Simulation summary

Nb$_{2}$W$_{2}$S$_{5}$Se$_{3}$ in P3m1, No. 156 | r²SCAN+rVV10 (remark: doubtful) | density of states within about 0.4 eV of the Fermi level 0.357 states/eV per atom
ZrTiN$_{2}$ in Pm, No. 6 | GGA-PBE | density of states within about 0.4 eV of the Fermi level 0.412 states/eV per atom
Li$_{2}$TaNbO$_{6}$ in Amm2, No. 38 | HSE06@PBE | calculated band gap 5.40 eV
Ti2TaNbSi8 in Pm | PET-MAD-S 1.6 (machine-learned potential) | formation energy -0.48 eV per atom
Ru4Al3Ge in Im-3m | PET-OMAD-S (machine-learned potential) | shear modulus (Hill average) 104.2 GPa | Young's modulus (Hill average) 268.4 GPa | highest zone-centre vibration of the computed cell 351.4 cm⁻¹ | energy of mixing from RuGe and RuAl in the Pm-3m structure -41.04 meV/atom | Poisson's ratio (Hill average) 0.288 | longitudinal speed of sound in a polycrystal 6.297 km/s
Ti$_{2}$SeS in Pmm2, No. 25, bromine-for-sulfur substitution, +1.2% in-plane biaxial strain, (010)-oriented (hexagonal parent {11-20}), doping level 1 in 8 | DFT-LDA | density of states within about 0.4 eV of the Fermi level 0.365 states/eV per atom
Ga$_{3}$Nb$_{3}$N$_{8}$ in P-6, No. 174, cadmium-for-gallium substitution, 1/6 substitution | DFT-LDA (remark: doubtful) | net spin moment of the cell 0.333 μB | largest spin moment on one atom 0.162 μB
Sr$_{4}$HfZrTi$_{2}$O$_{12}$ in I4/mmm, No. 139 | vdW-DF-C09 | electron effective mass 0.61 electron masses